First-principles data

second transition state (TS2) in the mechanism by which HBr cleaves the In–P bond of InCl2(H2O)-PH2 (a cluster representing InP) in water, 3 further explicit waters, etchant at 1 mol/L, its parts already together, a path on which the metal first binds the new group; at this point: H transfer | ωB97M-V/SMD//B3LYP-D4 | Wiberg bond order (WBO) of the indium–phosphorus bond to the leaving group 0.73 | q_IAO(central In) 0.98 e | partial charge on the leaving phosphorus from intrinsic atomic orbital analysis 0.03 e